Computed values

Task: estimate the rev-vdW-DF2 result for GaZrSe(1 0 0) [No. 129] (9.1 Å film) (remark: doubtful: it includes the strain energy of another functional's geometry).
Answer: surface energy 1.55 J/m2

Task: estimate the PET-OMat-S (machine-learned potential) result for Zn$_2$Hf$_3$(1 0 1) [No. 123] (9.5 Å film).
Answer: surface energy 1.70 J/m2

Q: What does PET-OMat-S (machine-learned potential) give for NiRu$_4$(0 1 0) [No. 71] (3.7 Å film)?
A: The surface energy is 2.75 J/m2.

Task: estimate the PET-MAD-S 1.6 (machine-learned potential) result for the (010) surface of MgY3Ir3Zn2 [Amm2] (12.2 Å film).
Answer: surface energy 1.55 J/m2